We ran r2SCAN on Zr₂Ag₃ in P4/nmm, no. 129 and found that its V/N is 19 Å³/atom.
We ran M11 on KCuH₂ in I4̄2d, no. 122 and found that its theoretical widest DOS gap near the Fermi level EF is 8.476 eV and its theoretical highest occupied to lowest unoccupied eigenvalue gap is 8.476 eV.
We ran HSEsol on a two-dimensional structure of InSbSeTe₂ in R3̄m, no. 166 (1-layer-thick film) (remark: doubtful) and found that its CBM depth below vacuum is 4.8 eV.
We ran r2SCAN on Hf substituting for Zr (Hf_Zr) in TiP-type zirconium monophosphide (substituted fraction x = 1/16) and found that its average DOS within approximately ±0.4 eV of the Fermi level is 0.299 states/eV per atom.
When a (111)-oriented slab of Ti₆Al₂C (thickness ≈ 14 Å, indices referred to the ordered cell, Ga substituted for the outermost Al) is calculated with PBEsol+DMFT, the largest paramagnetic-state d-shell local moment at long times is 0.356 μ_B and the largest instantaneous d-shell magnetic moment is 1.642 μ_B.
When CaMgYZn in F4̄3m, no. 216 is calculated with SevenNet-l3i5 (machine-learned potential), the lowest zone-center optical phonon frequency (negative if imaginary) is 80.19 cm⁻¹.
We ran r2SCAN on CuAu₃In₅Sn₃ in Cm, no. 8 and found that its formation energy from the elements is -0.2 eV per atom.
We ran PET-MAD-S 1.6 (machine-learned potential) on V₄N₅ in I4/m, no. 87 and found that its Hill shear modulus is 160.9 GPa, its Hill Young's modulus EH is 402.8 GPa, its elastic stiffness constant C11 is 429.0 GPa, its elastic stiffness constant C12 is 141.6 GPa, its elastic stiffness constant C13 is 175.2 GPa and its elastic stiffness constant C33 is 643.6 GPa.
When BeCdSe₂ (100) in Pmn2₁, no. 31 (7.8 Å thick film) is calculated with mTASK, the CBM depth below vacuum is 2.5 eV.
When HfTiZr8In2 in C2/m is calculated with PBEsol, the average DOS within approximately ±0.4 eV of the Fermi level is 1.194 states/eV per atom, the Hill shear modulus is 36.97 GPa, the Hill Young's modulus EH is 99.09 GPa, the maximum phonon frequency at Γ (simulation cell) is 190.2 cm⁻¹, the mixing enthalpy with respect to Cmmm HfZr₄In and Cmmm TiZr₄In is 2.227 meV atom⁻¹ and the Poisson's ratio (Voigt–Reuss–Hill average) is 0.340.
When the (100) surface of Mg2CuInS4 in I-42m (5.6 Å film) is calculated with HSEsol, the theoretical energy gap is 2.0 eV.
We ran r2SCAN on a neutral La-on-Zn antisite defect (La_Zn) in La₄CuZn in P4/mmm, no. 123 (relative to the pure elements, supercell of 24 atoms) and found that its E_form is 1.3 eV.
When 1T-silicon ditelluride in P3̄m1, no. 164 is calculated with r2SCAN+rVV10, the unit-cell parameter a is 3.783 Å and the length of lattice vector c is 6.758 Å.
We ran HSE06 on ordered Ge₀.₇₅Si₀.₂₅ (010) in P2₁/m, no. 11 (11.8 Å film with H-terminated surfaces) and found that its IP is 4.7 eV.
When Zr substituting for Hf (Zr_Hf) (site 2 of 3) in Hf₃TaN₄ in Pmm2, no. 25 (substituted fraction x = 1/12) is calculated with PBEsol, the substitution energy E_sub is -0.1 eV.
When the (11-20) surface of BaSrBiAt in R3m (5.0 Å film) is calculated with rMS-RPBEl, the theoretical Eg^dir is 1.325 eV.
When Au substituting for Pt in Pt2Cu2Al in R-3m (1 in 14) is calculated with r2SCAN, the unit-cell parameter a is 2.733 Å, the length of lattice vector c is 32.14 Å, the mean distance between the dopant and its 12 nearest neighbours is 2.777 Å and the volume change per atom is 0.537 %.
When Co substituting for Ir (Co_Ir) in LaIrAl₂ in R3m, no. 160 (substituted fraction x = 1/16) is calculated with r2SCAN+rVV10, the substitution energy E_sub is 1.8 eV.
When CaNi2SiAs in I4mm is calculated with PBEsol, the V/N is 15 Å³/atom.
We ran PBEsol+D3(BJ) on a neutral Se-on-P antisite defect (Se_P) in SrLaPSe in R3m, no. 160 (relative to the pure elements, supercell of 28 atoms) (remark: doubtful: it includes the strain energy of another functional's geometry) and found that its E_form is -1.6 eV.
When Li substituting for Si (Li_Si) in beta-lutetium pyrosilicate (substituted fraction x = 1/6) is calculated with AM05 (remark: doubtful: it includes the strain energy of another functional's geometry), the substitution energy E_sub is 10.4 eV.
When a (0001)-oriented slab of IrZn₂Ge (thickness ≈ 8 Å, indices referred to the ordered cell, Cd substituted for the outermost Zn) is calculated with HSE06, the work function Φ is 3.0 eV.
When a sheet of ZrS2Br2 is calculated with HISS, the IP is 7.2 eV.
We ran vdW-DF2 on a two-dimensional structure of ordered GaSe₀.₅S₀.₅ in Imm2, no. 44 (1-layer-thick film) and found that its IP is 6.2 eV.
When ordered W₀.₅Mo₀.₅Se₀.₅Te₁.₅ in P3m1, no. 156 is calculated with optB88-vdW, the theoretical widest DOS gap near the Fermi level EF is 0.394 eV and the theoretical highest occupied to lowest unoccupied eigenvalue gap is 0.394 eV.
When Fe₅Co₃ (100) in I4/mmm, no. 139 (7.9 Å thick film) is calculated with WC, the theoretical energy gap is 0.0 eV.
When the (110) surface of MgZr3Ti2 in P4/mmm (8.5 Å film) is calculated with HSE06, the theoretical energy gap is 0.0 eV.
When a neutral Zn-on-Se antisite defect (Zn_Se) (next to 4 Zn) in ordered Hg₀.₅Zn₀.₅Se₀.₇₅Te₀.₂₅ in P4̄m2, no. 115 (supercell of 32 atoms) is calculated with r2SCAN+D4 (remark: doubtful: the moment doesn't fit the electron count, so bands are partly filled on this k-mesh), the net spin magnetic moment per cell is 0.889 μ_B and the largest single-site spin moment (m_max) is 0.115 μ_B.
We ran r2SCAN on La₂Pd₆In in P3̄m1, no. 164 (remark: doubtful) and found that its average DOS within approximately ±0.2 eV of the Fermi level is 0.329 states/eV per atom.
We ran PET-OMat-S (machine-learned potential) on Hf₂TiGe₂ in P4/mbm, no. 127 and found that its formation energy from the elements is -0.7 eV per atom.
When Al substituting for Rh (Al_Rh) in Rh₃Bi₂S₂ in R3̄m, no. 166 (substituted fraction x = 1/12) is calculated with r2SCAN, the unit-cell parameter a is 5.959 Å, the length of lattice vector c is 13.46 Å, the mean distance between the dopant and its 2 nearest neighbours is 2.265 Å and the volume change per atom is 1.468 %.
We ran r2SCAN on a neutral Zn vacancy (5-fold site) in BaPtZn3 in I4mm (25-atom cell) and found that its average DOS within approximately ±0.4 eV of the Fermi level is 0.463 states/eV per atom.